Computed values

Formula, Theory, Remark, Distance to the nearest Zn atom (at the easiest hop's saddle) [Å], Height above the clean surface's outermost atom (at the easiest hop's saddle) [Å], Bader charge (at the easiest hop's saddle) [e], Magnitude of its Hirshfeld spin moment (at the easiest hop's saddle) [μB]
single Cu adatom on Zn-substituted Mo(110) (Zn in 1/4 of the top layer), r2SCAN+rVV10, the added element's arrangement is assumed, 2.34, 1.73, -0.19, 0.00
a single Cu adatom on one layer of pseudomorphic Zn on Cu(111), r2SCAN+rVV10, the added element's arrangement is assumed, 2.35, 1.70, -0.02, 0.00